Calculated properties

crystal	space group	theory	bulk modulus [GPa]
Hf2Ti3MoN6	Cm	SevenNet-0 (machine-learned potential)	259
Nb2CuAl	Pmmm	GGA-PBEsol	166